Within r²SCAN+D4, Pa2Te (P4/nmm) is found to have a shear modulus of 35 GPa and a modulus of elasticity in tension of 92 GPa. the SrRhO3(121) surface (Pnma) was studied in r²SCAN, where its vacuum work function equals 5.19 eV.